DFT results

Within PBE+D3(BJ), TiSn$_{3}$S$_{5}$Se$_{3}$ (P3m1, No. 156) ([1$\bar{1}$00] axis strained by +2.4%, remaining dimensions unchanged) is found to have a minimum distance from Sn to its nearest neighbors of 2.580 angstrom and a distance from Sn to its farthest first-shell neighbor of 2.702 angstrom.
SnPbSSe (Pm, No. 6) was studied in rev-vdW-DF2, where its minimum distance from Sn to its nearest neighbors equals 2.588 angstrom and its distance from Sn to its farthest first-shell neighbor equals 2.815 angstrom.
intermetallic Ni$_{3}$Sn$_{4}$ (C2/m, No. 12) was studied in DFT (PBE), where its minimum distance from Sn to its nearest neighbors equals 2.555 angstrom and its distance from Sn to its farthest first-shell neighbor equals 2.986 angstrom.
intermetallic Ag$_{2}$NiSn (Pm, No. 6) was studied in DFT (PBE), where its minimum distance from Sn to its nearest neighbors equals 2.578 angstrom and its distance from Sn to its farthest first-shell neighbor equals 3.192 angstrom.
CuIn2Sn2 (C2/c) was studied in DFT (PBEsol), where its minimum distance from Sn to its nearest neighbors equals 2.718 angstrom and its distance from Sn to its farthest first-shell neighbor equals 3.236 angstrom.
Within DFT (r2SCAN), Ag2CuSn (P21/m) is found to have a minimum distance from Sn to its nearest neighbors of 2.700 angstrom and a distance from Sn to its farthest first-shell neighbor of 3.315 angstrom.
Within DFT (r2SCAN), Sn$_{3}$Si$_{2}$ (tin silicide) (Cm, No. 8) is found to have a minimum distance from Sn to its nearest neighbors of 2.573 angstrom and a distance from Sn to its farthest first-shell neighbor of 2.839 angstrom.
intermetallic AgCu$_{5}$Sn$_{2}$ (Pm, No. 6) was studied in DFT (PBEsol), where its minimum distance from Sn to its nearest neighbors equals 2.666 angstrom and its distance from Sn to its farthest first-shell neighbor equals 2.961 angstrom.
Within DFT (r2SCAN), SnGe$_{2}$Si$_{3}$N$_{8}$ (C2, No. 5) is found to have a minimum distance from Sn to its nearest neighbors of 1.980 angstrom and a distance from Sn to its farthest first-shell neighbor of 1.988 angstrom.
MgZn3Sn2Si2N8 (C2) was studied in DFT (PBE), where its minimum distance from Sn to its nearest neighbors equals 2.073 angstrom and its distance from Sn to its farthest first-shell neighbor equals 2.083 angstrom.
Within DFT (PBEsol), Sn$_{3}$GeSi$_{2}$N$_{8}$ (Pm, No. 6) is found to have a minimum distance from Sn to its nearest neighbors of 1.989 angstrom and a distance from Sn to its farthest first-shell neighbor of 2.106 angstrom.
SnPtTe$_{4}$ (tin platinum telluride) (P2/m, No. 10) was studied in rev-vdW-DF2, where its minimum distance from Sn to its nearest neighbors equals 2.984 angstrom and its distance from Sn to its farthest first-shell neighbor equals 3.014 angstrom.
Within DFT (r2SCAN), Cu2In3Sn (Amm2) (at 3 GPa) (remark: doubtful) is found to have a minimum distance from Sn to its nearest neighbors of 2.889 angstrom.
Within DFT (PBE), Zr$_{2}$SnPtS$_{8}$ (zirconium tin platinum sulfide) (C2/m, No. 12) is found to have a minimum distance from Sn to its nearest neighbors of 2.565 angstrom and a distance from Sn to its farthest first-shell neighbor of 2.691 angstrom.